First-principles data

Formula; Case; Functional; Average W–N bond length between deposited atoms and the substrate [Å]
bcc W(110) with one adsorbed N atom per cell; 114 Å² surface cell; r²SCAN; 2.02